DFT results

When RbCoTiSe3 in P21/m is calculated with r2SCAN, the largest sphere-integrated spin magnetisation is 1.85 Bohr magnetons.
When Na3La2PuSe6 in C2/m is calculated with r2SCAN+rVV10, the total magnetic moment per atom is 0.42 μ_B/atom.
When B1 O4 V1 in No. 82 is calculated with r2SCAN + SOC, the spin splitting ΔEVB is 0.00 meV and the magnitude of the conduction-band spin splitting is 0.00 meV.
When Ba3Sr3As2P4 in P-62m is calculated with HSE06, the calculated direct gap Eg^dir is 1.38 eV and the calculated band-gap energy (incl. SOC) is 1.10 eV.
When Ag1 Ba1 Pr1 S1 Se2 in No. 63 is calculated with HSE06 (remark: 4f levels left out), the calculated electronic band gap is 2.07 eV.
We ran r2SCAN on GdAlO3 (gadolinium orthoaluminate) in No. 167 and found that its electron occupation of the 5d subshell per gadolinium atom is 1.2, its mean energy of the filled gadolinium 5d states measured from the valence band edge is -2.67 eV, its electron occupation of the 4f subshell per gadolinium atom is 7.1, its mean energy of the filled gadolinium 4f states measured from the valence band edge is -2.56 eV, its electron occupation of the 3p subshell per aluminum atom is 0.6 and its mean energy of the filled aluminum 3p states measured from the valence band edge is -3.94 eV.
We ran r2SCAN+U on Li4 Ni5 O10 in No. 2 and found that its avg. Bader charge (Li) is 0.91 e, its avg. Bader charge (Ni) is 1.45 e and its avg. Bader charge (O) is -1.09 e.
When Co1 O9 Ra3 Ta2 in No. 164 is calculated with r2SCAN+U, the atomic volume is 14.3 Å3/atom.
When Au8 Cu1 Mg2 in No. 71 is calculated with r2SCAN, the optical absorption per unit volume of a small spherical particle in water between 400 and 700 nm is 24 μm²/μm³ and the optical absorption per unit volume of a small spherical particle in water between 700 and 1350 nm is 2.3 μm²/μm³.
We ran r2SCAN on Ge4 Ta1 Zr5 in No. 83 and found that its C16 is -3.3 GPa.
We ran r2SCAN on Ag1 Sn2 Sr2 in No. 12 and found that its D(EF) is 0.37 per eV per atom.
When Nb1 O5 V1 in No. 62 is calculated with r2SCAN, the C11 is 184 GPa, the C12 is 79.9 GPa, the C13 is 90.3 GPa, the C22 is 186 GPa, the C23 is 86.9 GPa and the C33 is 151 GPa.
We ran r2SCAN+rVV10 on Br1 I3 Pd1 Rb2 in No. 38 and found that its mh* (∥ c) is 1.5 mₑ, its hole mass along the a-axis is 1.6 mₑ and its hole mass along the b-axis is 1.7 mₑ.
We ran r2SCAN on La1 Rh3 Sn2 in No. 183 and found that its electron occupation of the 5d subshell per lanthanum atom is 2.0, its centre of gravity of the occupied La 5d states with respect to the Fermi energy is -2.81 eV, its electron occupation of the 4f subshell per lanthanum atom is 0.2, its centre of gravity of the occupied La 4f states with respect to the Fermi energy is -2.03 eV, its electron occupation of the 4d subshell per rhodium atom is 8.4 and its centre of gravity of the occupied Rh 4d states with respect to the Fermi energy is -2.48 eV.
We ran r2SCAN on Na2IrAgH6 in P-3m1 and found that its calculated direct gap Eg^dir is 2.79 eV and its calculated band-gap energy (incl. SOC) is 2.38 eV.
When Ba2AuGa4Ge3 in P-4m2 is calculated with r2SCAN, the avg. Bader charge (Ba) is 1.27 e, the avg. Bader charge (Au) is -1.01 e, the avg. Bader charge (Ga) is 0.09 e and the avg. Bader charge (Ge) is -0.64 e.
When Sc2Co2CuZn5 in P4/mbm is calculated with r2SCAN, the D(EF) is 0.56 per eV per atom.
When Fe3Co4Zn in P4/mmm is calculated with r2SCAN, the real part of the dielectric constant at a wavelength of 633 nm is -2.4 and the optical dielectric constant (imaginary part, 633 nm) is 25.
We ran HSE06 on Mg2AuInSe4 in I-42m and found that its calculated direct gap Eg^dir is 1.61 eV, its calculated band-gap energy (incl. SOC) is 1.52 eV and its calculated minimum direct band gap with spin-orbit coupling is 1.52 eV.
When HfZrSbP in P63mc is calculated with r2SCAN, the real part of the dielectric constant at a wavelength of 633 nm is 4.2 and the optical dielectric constant (imaginary part, 633 nm) is 14.
We ran r2SCAN on Rh5Ga2As in Pbam and found that its bare intraband plasma frequency ħω_p is 2.62 eV, its minimum unscreened ħω_p over polarizations is 2.24 eV, its lowest plasmon energy ħω_pl is 20.67 eV, its opaque-surface solar absorptance α_sol is 41 %, its visible transmittance T_vis at a film thickness of 10 nm is 17 % and its width of the hyperbolic frequency range is 0.00 eV.
We ran r2SCAN+rVV10 on Pb4SeS3 in Cmmm and found that its shortest Pb–S bond length is 2.96 Å and its shortest Pb–Se bond length is 3.03 Å.
We ran r2SCAN on Al1 La2 Sn2 in No. 71 and found that its local magnetic moment on La is 0.11 Bohr magnetons.
When Mg3 Sc2 Zn3 in No. 160 is calculated with r2SCAN, the optical absorption per unit volume of a small spherical particle in water between 400 and 700 nm is 17 μm²/μm³ and the optical absorption per unit volume of a small spherical particle in water between 700 and 1350 nm is 5.9 μm²/μm³.